{"compound": "Cl-terminated Si0.5Ge0.5(100)-(2×1) (one Cl per dimer atom)", "system": "reaction PH2(tBu) → PH(tBu)* + H* (PH2(tBu) = (tert-butyl)phosphine), surface cell area 1.22 nm²", "method": "r2SCAN+rVV10", "remark": "one random arrangement of the alloy", "length of the new P-Si bond in the product [Å]": 2.28, "length of the new H-Ge bond in the product [Å]": 1.57}